tetragonal MnK$_{2}$Br$_{4}$Cl$_{2}$ (space group I4/mmm, #139) was studied in r2SCAN+U+rVV10, where its hole eff. mass (ab plane) equals 0.70 mₑ.
Within r2SCAN+rVV10, monoclinic C$_{7}$H$_{6}$N$_{4}$ (space group P2$_{1}$/c, #14) is found to have a hole effective mass along a of 1.3 mₑ and an effective hole mass parallel to b of 45 mₑ.
Within r2SCAN+U, monoclinic Cr$_{2}$FeBiO$_{8}$ (space group C2/m, #12) is found to have an effective mass of holes in a direction inclined at 21° to [101] of 1.0 mₑ, an effective hole mass parallel to b of 1.7 mₑ and an effective mass of holes in a direction inclined at 17° to [10$\bar{1}$] of 2.7 mₑ.
Within r2SCAN+U, LTO Nd₂NiO₄ is found to have a hole effective mass along a of 0.58 mₑ and a m*$_{h}$,∥c of 0.92 mₑ.
monoclinic Ni$_{2}$Tl$_{2}$TeO$_{6}$ (space group C2/m, #12) was studied in r2SCAN+U, where its hole eff. mass (20° from a) equals 0.58 mₑ, its effective hole mass parallel to b equals 1.2 mₑ and its m* of holes at 20° from the normal to (001) equals 1.6 mₑ.
triclinic CoTlRbO$_{3}$ (space group P$\bar{1}$, #2) was studied in r2SCAN+U, where its hole eff. mass (2° from a) equals 4.7 mₑ and its effective mass of holes in a direction inclined at 6° to [01$\bar{1}$] equals 17 mₑ.
Within r2SCAN+rVV10, rhombohedral BiSiSe$_{3}$ (space group R$\bar{3}$, #148) is found to have a hole eff. mass (ab plane) of 0.93 mₑ and a m*$_{h}$,∥c of 0.31 mₑ.
Within r2SCAN+U, trigonal PaGeMoO$_{6}$ (space group P$\bar{3}$1c, #163) is found to have a hole eff. mass (ab plane) of 4.8 mₑ and a m*$_{h}$,∥c of 9.3 mₑ.
orthorhombic RbO$_{2}$ (space group Immm, #71) was studied in r²SCAN, where its m*$_{h}$,∥c equals 2.5 mₑ, its effective hole mass parallel to b equals 3.8 mₑ and its hole effective mass along a equals 9.9 mₑ.
Within r2SCAN+rVV10, triclinic C$_{16}$H$_{20}$Cu$_{2}$MgN$_{2}$O$_{22}$ (space group P$\bar{1}$, #2) is found to have a hole effective mass along a of 6.2 mₑ.
Within r²SCAN, monoclinic PuNaO$_{4}$ (space group P2$_{1}$/c, #14) is found to have a m* of holes at 14° from the normal to (001) of 6.6 mₑ, a hole eff. mass (14° from a) of 12 mₑ and an effective hole mass parallel to b of 14 mₑ.
Within r2SCAN+rVV10, ZnIn2SeS3 (space group P2/m) is found to have an effective hole mass parallel to b of 0.25 mₑ, a m$_{h}$* normal to the bc plane of 1.7 mₑ and a m*$_{h}$,∥c of 6.1 mₑ.
Within r2SCAN+U, Ce5Ta2O12 (space group C2/m) is found to have an effective mass of holes along c* of 46 mₑ.
Within r²SCAN, NaCaAlF6·H2O (space group C2/c) is found to have an effective hole mass parallel to b of 6.6 mₑ and a m* of holes at 8° from the normal to (001) of 12 mₑ.
Within r2SCAN+rVV10, triclinic C$_{13}$H$_{10}$BrN$_{5}$O$_{8}$ (space group P1, #1) is found to have a hole eff. mass (2° from a) of 1.5 mₑ and an effective hole mass at 2 degrees from the direction perpendicular to the a–c plane of 19 mₑ.
orthorhombic InCdTl$_{2}$Cl$_{5}$ (space group Immm, #71) was studied in r2SCAN+rVV10, where its m*$_{h}$,∥c equals 0.42 mₑ, its effective hole mass parallel to b equals 1.1 mₑ and its hole effective mass along a equals 6.0 mₑ.